Simulation summary

According to PBEsol+DMFT, HgV2O6 (C2/m, no. 12) has a largest lasting moment of a d shell in the paramagnet of 0.054 μB and a largest instantaneous moment of a d shell of 1.468 μB.

At the PBEsol+DMFT level, V3Te4 (P63/m, no. 176) shows a largest lasting moment of a d shell in the paramagnet of 0.925 μB, a largest instantaneous moment of a d shell of 2.139 μB and a mass enhancement of the quasiparticles of 2.015.

According to PBEsol+DMFT, LiVPtZn (F-43m) (on the lattice of LiNbPtZn) has a largest lasting moment of a d shell in the paramagnet of 0.602 μB, a largest instantaneous moment of a d shell of 2.289 μB and a mass enhancement of the quasiparticles of 1.488.

According to PBEsol+DMFT, Sc2NbAlC (P4/mmm, no. 123) has a largest lasting moment of a d shell in the paramagnet of 0.223 μB, a largest instantaneous moment of a d shell of 1.760 μB and a mass enhancement of the quasiparticles of 1.115.

According to PBEsol+DMFT, RhCo7 (Fm-3m) (on the lattice of RhCu7) has a largest lasting moment of a d shell in the paramagnet of 1.086 μB, a largest instantaneous moment of a d shell of 1.717 μB and a mass enhancement of the quasiparticles of 2.707.

According to PBEsol+DMFT, VSe (P-6m2, no. 187) (on the lattice of TiSe) has a largest lasting moment of a d shell in the paramagnet of 1.332 μB, a largest instantaneous moment of a d shell of 2.355 μB and a mass enhancement of the quasiparticles of 2.293.

According to PBEsol+DMFT, Ta5VN6 (P-6) has a largest lasting moment of a d shell in the paramagnet of 0.119 μB, a largest instantaneous moment of a d shell of 1.691 μB and a mass enhancement of the quasiparticles of 1.157.

According to PBEsol+DMFT, CoGe2I6 (C2/m, no. 12) has a largest lasting moment of a d shell in the paramagnet of 2.942 μB and a largest instantaneous moment of a d shell of 2.954 μB.

According to PBEsol+DMFT, CrIr3 (Pm-3m) (+0.75% biaxial strain in the (110) plane) has a largest lasting moment of a d shell in the paramagnet of 1.117 μB, a largest instantaneous moment of a d shell of 2.322 μB and a mass enhancement of the quasiparticles of 1.805.

According to PBEsol+DMFT, VInBiF6 (P3, no. 143) has a largest lasting moment of a d shell in the paramagnet of 2.962 μB and a largest instantaneous moment of a d shell of 3.002 μB.

According to PBEsol+DMFT, CoAl3 (Cmcm, no. 63) has a largest lasting moment of a d shell in the paramagnet of 0.105 μB, a largest instantaneous moment of a d shell of 1.349 μB and a mass enhancement of the quasiparticles of 1.217.

At the PBEsol+DMFT level, ZrHf2NbN4 (P4/mmm, no. 123) shows a largest lasting moment of a d shell in the paramagnet of 0.128 μB, a largest instantaneous moment of a d shell of 1.607 μB and a mass enhancement of the quasiparticles of 1.061.